rubidium tribromide (P4/mmm) | r2SCAN+rVV10 | lowest optical phonon frequency at Γ 50 cm-1 | frequency of the highest optical mode at the Γ point (LO–TO splitting included) 219 cm-1
CaSiB5 (P4mm) | r2SCAN meta-GGA | photon-energy span of the optically clear window above the lowest-lying plasmon mode 0.12 eV | width of the spectral range with hyperbolic behavior 0.43 eV | chroma C* 12 | CIELAB L* 53 | CIE a* 1 | color coordinate b* -12